We ran PBE+U on BeZnS₂ in P-4m2 and found that its energy of mixing from BeS and ZnS in the F-43m structure is 37.84 meV/atom.